Task: estimate the r2SCAN result for Ru5Rh3 in Pmm2.
Answer: position of the reflectivity dip 740 nm and reflectance at the dip 71 %